According to r2SCAN on PBEsol geometries, randomly distributed substitutional I on Ir sites in Ir (Fm3̄m) (5.8 per 100 lattice sites) has a density of states at the Fermi level of 0.90 states/(eV atom).
According to r2SCAN on PBEsol geometries, randomly distributed Sb_Rh substitutional defects in cubic rhodium (No. 225) (N_defects/N_sites = 12.0/100) has a density of states at the Fermi level of 1.2 states/(eV atom).
At the r2SCAN on PBEsol geometries level, randomly distributed Mg_Ru substitutional defects in hexagonal ruthenium (No. 194) (N_defects/N_sites = 3.1/100) shows a density of states at the Fermi level of 0.78 states/(eV atom).
At the LDA on PBEsol geometries level, randomly distributed Nb_Ti substitutional defects in orthorhombic titanium disilicide (No. 70) (concentration 19% on the titanium sublattice, 6.2 per 100 sites overall) shows a density of states at the Fermi level of 0.29 states/(eV atom).
According to RPBE on rescaled r2SCAN geometries, a freestanding 1.27-nm-thick (110)-oriented thin film of tetragonal zirconium trialuminide (No. 139) (D0_23, 9 layers, both faces aluminum-terminated) has a density of states at the Fermi level of 0.297 states/(eV atom).
At the RPBE on rescaled r2SCAN geometries level, a free-standing [001] nanowire (d = 1.54 nm) of orthorhombic hafnium disilicide (No. 63) (42 atoms per unit cell, composition Hf₁₄Si₂₈) (remark: partly reconstructed from the ideal cut) shows a density of states at the Fermi level of 0.305 states/(eV atom).
At the r²SCAN level, a freestanding 0.7-nm-thick (110)-oriented thin film of cubic niobium (No. 229) (3 layers of atoms, upper face decorated with ordered oxygen adatoms at an areal density of 6.4 nm⁻²) shows a density of states at the Fermi energy per conductor atom of 1.37 states/(eV atom).
According to r2SCAN on PBEsol geometries, randomly distributed Sb_Si substitutional defects in orthorhombic nickel monosilicide (No. 62) (concentration 24% on the silicon sublattice, 12.0 per 100 sites overall) (remark: a cell changed shape, which a film might not allow) has a density of states at the Fermi level of 0.36 states/(eV atom).